Computed values

r2SCAN meta-GGA gives In6WO12 (space group R-3) a phonon thermal conductivity κph in the direction where it is highest, from the Boltzmann equation with r2SCAN at 300 K of 4.06 W/(m K).

r2SCAN meta-GGA gives monticellite (calcium magnesium orthosilicate) (space group Pnma) a phonon thermal conductivity κph in the direction where it is highest, from the Boltzmann equation with r2SCAN at 300 K of 7.74 W/(m K).

r2SCAN meta-GGA predicts that wolframite-type MgWO4 (space group P2/c) has a phonon thermal conductivity κph in the direction where it is highest, from the Boltzmann equation with r2SCAN at 300 K of 10.29 W/(m K).

r2SCAN meta-GGA gives SrGa2Te4 (space group Cccm) a phonon thermal conductivity κph in the direction where it is highest, from the Boltzmann equation with r2SCAN at 300 K of 2.34 W/(m K).

r2SCAN meta-GGA gives B1 indium(III) nitride a phonon thermal conductivity κph in the direction where it is highest, from the Boltzmann equation with r2SCAN at 300 K of 14.57 W/(m K).

r²SCAN+rVV10 gives LiInS2 (lithium indium sulfide) (space group Pna21) a phonon thermal conductivity κph in the direction where it is highest, from the Boltzmann equation with r2SCAN at 300 K of 7.29 W/(m K).

r2SCAN meta-GGA gives GeSi2O6 (space group C2/c) a phonon thermal conductivity κph in the direction where it is highest, from the Boltzmann equation with r2SCAN at 300 K of 4.76 W/(m K).

r2SCAN meta-GGA predicts that BaLaGa3O7 (space group Cmm2) has a phonon thermal conductivity κph in the direction where it is highest, from the Boltzmann equation with r2SCAN at 300 K of 1.97 W/(m K).

r²SCAN+rVV10 gives AlTe (aluminum monotelluride) (space group P63/mmc) a phonon thermal conductivity κph in the direction where it is highest, from the Boltzmann equation with r2SCAN at 300 K of 24.44 W/(m K).

r²SCAN+rVV10 gives wurtzite gallium(III) phosphide (space group P63mc) a phonon thermal conductivity κph in the direction where it is highest, from the Boltzmann equation with r2SCAN at 300 K of 115.27 W/(m K).

r²SCAN+rVV10 predicts that Ge2Te3 (space group C2) (temperature: 300) has a phonon thermal conductivity κph in the direction where it is highest, from the Boltzmann equation with r2SCAN at 300 K of 0.66 W/(m K), a lattice contribution to the thermal conductivity at 300 K (directional average, single isotope per element, r2SCAN + BTE) of 0.57 W/(m K), a fractional four-phonon contribution to the inverse lifetime of heat-carrying phonons at 300 K from Boltzmann transport theory at the r2SCAN level of 20.9 %, a phonon mean free path at 50% cumulative lattice thermal conductivity at 300 K (BTE, r2SCAN) of 27.5 nm, an a-axis lattice thermal conductivity at 300 K (r2SCAN, phonon BTE) of 0.61 W/(m K) and a phonon thermal conductivity along b at 300 K from r²SCAN Boltzmann transport calculations of 0.66 W/(m K).

r2SCAN meta-GGA predicts that Zn3InAlO6 (space group R3m) has a phonon thermal conductivity κph in the direction where it is highest, from the Boltzmann equation with r2SCAN at 300 K of 30.55 W/(m K).

r²SCAN+rVV10 gives BeAl2SiN4 (space group Pc) (temperature: 300) a phonon thermal conductivity κph in the direction where it is highest, from the Boltzmann equation with r2SCAN at 300 K of 128.71 W/(m K), a lattice contribution to the thermal conductivity at 300 K (directional average, single isotope per element, r2SCAN + BTE) of 121.06 W/(m K), a fractional four-phonon contribution to the inverse lifetime of heat-carrying phonons at 300 K from Boltzmann transport theory at the r2SCAN level of 1.5 %, a phonon mean free path at 50% cumulative lattice thermal conductivity at 300 K (BTE, r2SCAN) of 248.6 nm, an a-axis lattice thermal conductivity at 300 K (r2SCAN, phonon BTE) of 128.45 W/(m K) and a phonon thermal conductivity along b at 300 K from r²SCAN Boltzmann transport calculations of 105.95 W/(m K).

r2SCAN meta-GGA predicts that Zn6VO4(PO4)3 (space group P1) (temperature: 300) has a phonon thermal conductivity κph in the direction where it is highest, from the Boltzmann equation with r2SCAN at 300 K of 1.21 W/(m K), a lattice contribution to the thermal conductivity at 300 K (directional average, single isotope per element, r2SCAN + BTE) of 0.98 W/(m K), a fractional four-phonon contribution to the inverse lifetime of heat-carrying phonons at 300 K from Boltzmann transport theory at the r2SCAN level of 20.5 %, a phonon mean free path at 50% cumulative lattice thermal conductivity at 300 K (BTE, r2SCAN) of 4.2 nm, an a-axis lattice thermal conductivity at 300 K (r2SCAN, phonon BTE) of 0.95 W/(m K) and a phonon thermal conductivity along b at 300 K from r²SCAN Boltzmann transport calculations of 0.77 W/(m K).

r2SCAN meta-GGA gives SrYScTe4 (space group P2/m) a phonon thermal conductivity κph in the direction where it is highest, from the Boltzmann equation with r2SCAN at 300 K of 3.31 W/(m K).

r²SCAN+rVV10 gives Al2GeS (space group I-42d) a phonon thermal conductivity κph in the direction where it is highest, from the Boltzmann equation with r2SCAN at 300 K of 17.98 W/(m K).

r²SCAN+rVV10 predicts that Cs2Pt3Se4 (space group Fmmm) has a phonon thermal conductivity κph in the direction where it is highest, from the Boltzmann equation with r2SCAN at 300 K of 2.89 W/(m K).

r2SCAN meta-GGA predicts that ilmenite-type LiAsO3 (space group R-3) has a phonon thermal conductivity κph in the direction where it is highest, from the Boltzmann equation with r2SCAN at 300 K of 28.55 W/(m K).

r²SCAN+rVV10 predicts that Cd4GeSe6 (space group Cc) has a phonon thermal conductivity κph in the direction where it is highest, from the Boltzmann equation with r2SCAN at 300 K of 0.85 W/(m K).

r2SCAN meta-GGA predicts that Cu2InAlSe4 (space group I-4) has a phonon thermal conductivity κph in the direction where it is highest, from the Boltzmann equation with r2SCAN at 300 K of 5.23 W/(m K).

r2SCAN meta-GGA gives larnite (C2S) a phonon thermal conductivity κph in the direction where it is highest, from the Boltzmann equation with r2SCAN at 300 K of 3.37 W/(m K).

r²SCAN+rVV10 gives MgZn3Se4 (space group P-43m) a phonon thermal conductivity κph in the direction where it is highest, from the Boltzmann equation with r2SCAN at 300 K of 13.13 W/(m K).

r2SCAN meta-GGA gives AgSbTe (space group Pnma) (temperature: 300) (remark: without scattering by electrons) a phonon thermal conductivity κph in the direction where it is highest, from the Boltzmann equation with r2SCAN at 300 K of 1.78 W/(m K), a lattice contribution to the thermal conductivity at 300 K (directional average, single isotope per element, r2SCAN + BTE) of 1.45 W/(m K), an a-axis lattice thermal conductivity at 300 K (r2SCAN, phonon BTE) of 1.20 W/(m K), a phonon thermal conductivity along b at 300 K from r²SCAN Boltzmann transport calculations of 1.78 W/(m K) and a κph ∥ c (300 K, BTE, r2SCAN) of 1.34 W/(m K).

r2SCAN meta-GGA predicts that NaBeAs (space group P63/mmc) has a phonon thermal conductivity κph in the direction where it is highest, from the Boltzmann equation with r2SCAN at 300 K of 14.08 W/(m K) and a r2SCAN isotope effect P = (κ_pure − κ_nat)/κ_nat on the lattice thermal conductivity at 300 K of 0 %.

r2SCAN meta-GGA gives CaHf4N6 (space group Cmcm) a phonon thermal conductivity κph in the direction where it is highest, from the Boltzmann equation with r2SCAN at 300 K of 23.09 W/(m K).

r²SCAN+rVV10 predicts that K2SnSe3 (space group P-1) has a phonon thermal conductivity κph in the direction where it is highest, from the Boltzmann equation with r2SCAN at 300 K of 0.81 W/(m K).

r2SCAN meta-GGA gives MgCdGe2P4 (space group I-4) a phonon thermal conductivity κph in the direction where it is highest, from the Boltzmann equation with r2SCAN at 300 K of 13.89 W/(m K).

r2SCAN meta-GGA predicts that CaMg2N2 (calcium magnesium nitride) (space group P-3m1) has a phonon thermal conductivity κph in the direction where it is highest, from the Boltzmann equation with r2SCAN at 300 K of 16.29 W/(m K).

r²SCAN+rVV10 gives LaSeBr (space group P21/c) (temperature: 300) a phonon thermal conductivity κph in the direction where it is highest, from the Boltzmann equation with r2SCAN at 300 K of 1.45 W/(m K), a lattice contribution to the thermal conductivity at 300 K (directional average, single isotope per element, r2SCAN + BTE) of 1.14 W/(m K), a fractional four-phonon contribution to the inverse lifetime of heat-carrying phonons at 300 K from Boltzmann transport theory at the r2SCAN level of 17.0 %, a phonon mean free path at 50% cumulative lattice thermal conductivity at 300 K (BTE, r2SCAN) of 4.8 nm, an a-axis lattice thermal conductivity at 300 K (r2SCAN, phonon BTE) of 0.83 W/(m K) and a phonon thermal conductivity along b at 300 K from r²SCAN Boltzmann transport calculations of 1.45 W/(m K).

r2SCAN meta-GGA predicts that B3 beryllium telluride has a phonon thermal conductivity κph in the direction where it is highest, from the Boltzmann equation with r2SCAN at 300 K of 77.26 W/(m K).

r2SCAN meta-GGA predicts that CaMoN3 (space group C2/m) has a phonon thermal conductivity κph in the direction where it is highest, from the Boltzmann equation with r2SCAN at 300 K of 9.71 W/(m K).

r2SCAN meta-GGA gives Mg4CdSe5 (space group Cmc21) (temperature: 300) a phonon thermal conductivity κph in the direction where it is highest, from the Boltzmann equation with r2SCAN at 300 K of 7.91 W/(m K), a lattice contribution to the thermal conductivity at 300 K (directional average, single isotope per element, r2SCAN + BTE) of 6.41 W/(m K), a fractional four-phonon contribution to the inverse lifetime of heat-carrying phonons at 300 K from Boltzmann transport theory at the r2SCAN level of 14.9 %, a phonon mean free path at 50% cumulative lattice thermal conductivity at 300 K (BTE, r2SCAN) of 110.6 nm, an a-axis lattice thermal conductivity at 300 K (r2SCAN, phonon BTE) of 4.89 W/(m K) and a phonon thermal conductivity along b at 300 K from r²SCAN Boltzmann transport calculations of 5.71 W/(m K).